At the PBEsol ΔSCF on r2SCAN+rVV10 geometries level, a C atom (in C8H24N4Ta; bonded to 3 H and N; one of 8 alike) of the adsorbed product of the step O-H* + Ta(NMe2)5 → O-Ta(NMe2)4* + HNMe2 on hydroxylated α-cristobalite SiO2(101) (single silanols, 4.9 OH/nm²) (coverage 0.61 per nm²) (remark: not checked against measurements; the product may have lower forms) shows a core-level C 1s binding-energy shift (relative to C bonded to 3 H and N in gaseous Ta(NMe2)5) of 0.43 eV.